Computed values

OFR2 predicts that germanium at the aluminum position (site 3 of 3) in NbIr₄Al₅ (#123) (1 of 20 replaced) has a near-Fermi-level density of states (DOS, window half-width ≈ 0.4 eV) of 0.348 states/eV per atom.
r2SCAN meta-GGA predicts that the (112̄0) NbRuGe surface (#187) (10.6 Å thick film) has a mean distance to the closest neighbouring atom of 2.559 Å, a distance between the top and bottom atomic planes of the slab of 8.982 Å and a separation of the closest pair of atoms of 2.409 Å.
r²SCAN+SOC predicts that Sc2Cu2Hf2AsS7 (P1) (close pair) (remark: doubtful) has an energy change ΔE on forming the pair from isolated defects of -0.918 eV.
WC predicts that the (010) surface of ZrGeO4 (P21/c) (9.3 Å film) has a VBM depth below vacuum of 7.6 eV.
r2SCAN meta-GGA gives cadmium at the gold position in Zr₂PdAu (#123) (1 of 8 replaced) a substitution energy E_sub of 1.0 eV.
r2SCAN meta-GGA predicts that the (112̄0) Pt₂NiGe₄ surface (#166) (7.8 Å thick film) has a surface energy of 1.0 J m⁻².
r2SCAN meta-GGA gives the (111) surface of Mg2Sc6O (Fm-3m) (5.2 Å film) a mean distance to the closest neighbouring atom of 2.413 Å, a distance between the top and bottom atomic planes of the slab of 2.617 Å and a separation of the closest pair of atoms of 2.201 Å.
DFT (PBEsol) gives Mg₄CoRh₃Si₂ (#38) a near-Fermi-level density of states (DOS, window half-width ≈ 0.4 eV) of 0.457 states/eV per atom and an energy of mixing ΔE_mix (reference states: Mg₂Co₂Si and Mg₂Rh₂Si, both in space group P4/mbm) of 7.216 meV/atom.